DFT-r2SCAN predicts that F on O's site in amorphous InGaZnO4 (charge +1, as a fluoride ion, with F bonded to In at 2.19 Å, In at 2.19 Å, Zn at 2.35 Å) (remark: a learned potential made the glass) has an ω_max of the defect (harmonic, host fixed) of 329 cm⁻¹ and a Bader effective charge of that F of -0.78 e.